Simulation summary

[optB88-vdW//rev-vdW-DF2] OH/Ir(100) (remark: the same calculation in rev-vdW-DF2 missed its lab check): E_f (vs. H2O(g), H2(g)) = -0.39 eV
[RPBE//rev-vdW-DF2] Al(N(CH3)2)(Me-amd) adsorbed on Al-terminated NiAl(100), Me-amd: N,N'-dimethylacetamidinate (remark: the same calculation in rev-vdW-DF2 missed its lab check): formation energy ΔE_f with respect to solid aluminum and gaseous CH4, NH3 and H2 = 5.60 eV
[r2SCAN] Pt on Si's site near the interface of pseudomorphic Si0.75Ge0.25 on Si(001), 1.9 Å into the Si from interface 1, at a site bonded to 4 Si, Fermi level at the VBM of Si0.75Ge0.25, against fcc Pt and Si (remark: one site in one model; not checked against measurements): ΔH_f (q = +2) = 0.55 eV, ΔH_f (q = +1) = 0.33 eV, ΔH_f (q = 0) = 0.29 eV, ΔH_f (q = -1) = 0.73 eV, ΔH_f (q = -2) = 1.46 eV
[r2SCAN] Si vacancy near the pseudomorphic Si0.5Ge0.5/Si(001) interface, 4.8 Å into the Si from interface 1, at a site bonded to 4 Si, Fermi level at the VBM of Si0.5Ge0.5, against Si (remark: one site in one model; not checked against measurements): ΔH_f (q = +1) = 4.38 eV, ΔH_f (q = 0) = 4.02 eV, ΔH_f (q = -1) = 4.06 eV, ΔH_f (q = -2) = 4.20 eV
[optB88-vdW//rev-vdW-DF2] SiH3SiHSiH3 on Ru/Si-terminated CsCl-type RuSi(110) precovered with 7.2 Cl atoms per square nanometre, slab area 0.97 × 10⁻¹⁴ cm² per cell (remark: the same calculation in rev-vdW-DF2 missed its lab check on clean surfaces; the surface itself rearranges; the layer rearranges into a higher form than its reference, and a lower one may exist; an adsorbate has partly split; an adsorbed state may be short-lived): E_f (vs. SiH4(g), H2(g)) = -1.72 eV
[r²SCAN+rVV10//rev-vdW-DF2] CH3CHCHC adsorbed on Al/Ru-terminated RuAl(110) (remark: the same calculation in rev-vdW-DF2 missed its lab check; the slab's lower magnetic state isn't used): E_f (vs. CH4(g), H2(g)) = 3.42 eV
[HSE06] near-interface V_As in a pseudomorphic Al0.25Ga0.75As/GaAs(001) heterostructure, 7.8 Å into the Al0.25Ga0.75As from interface 2, at a site bonded to 1 Al + 3 Ga, Fermi level at the VBM of GaAs, against grey As (remark: one site in one model; not checked against measurements): ΔH_f (q = +3) = 3.46 eV, ΔH_f (q = +2) = 3.48 eV, ΔH_f (q = +1) = 3.17 eV, ΔH_f (q = 0) = 3.84 eV, ΔH_f (q = -1) = 4.46 eV
[r²SCAN+rVV10//rev-vdW-DF2] NH2NH on ruthenium(0001) with a Me-amd precoverage of 3.1 per nm², 1.59 nm² cell, Me-amd: N,N'-dimethylacetamidinate (remark: the same calculation in rev-vdW-DF2 missed its lab check on clean surfaces): E_f (vs. NH3(g), H2(g)) = 0.96 eV
[r²SCAN+rVV10//rev-vdW-DF2] Hf(NH3)Br on the mixed hafnium/nitrogen-terminated HfN (100) surface (remark: the same calculation in rev-vdW-DF2 missed its lab check): formation energy ΔE_f with respect to solid hafnium and gaseous HBr, NH3 and H2 = -2.43 eV
[r2SCAN] interstitial O in amorphous In-Ga oxide (In:Ga = 1:5), at a site where it rests at charge 0 as a peroxide ion, with O bonded to Ga at 1.87 Å, Ga at 2.12 Å, and O bonded to Ga at 1.89 Å, Fermi level at the conduction band minimum, against ½O2 (remark: a learned potential made the glass; not checked against measurements, and a related check on crystals missed; a single hole may be bound too weakly; one site in one model; includes a lasting rearrangement of the glass): charged-state formation energy (q = -1) = -0.30 eV
[rev-vdW-DF2] CHNC adsorbed on Co/Si-terminated CoSi2(110) (remark: this method missed its lab check): formation energy taking CH4(g), NH3(g) and H2(g) as reference states = 3.54 eV
[RPBE//rev-vdW-DF2] Al(CH3)2 adsorbed on Al-terminated γ-TiAl(110) precovered with 3.7 CH3CH(CH3)O per nm², slab area 1.37 × 10⁻¹⁴ cm² per cell (remark: the same calculation in rev-vdW-DF2 missed its lab check on clean surfaces; the layer rearranges into a higher form than its reference, and a lower one may exist; the search may have missed a lower arrangement of the layer): formation energy referenced to solid Al and gas-phase CH4 and H2 = 1.41 eV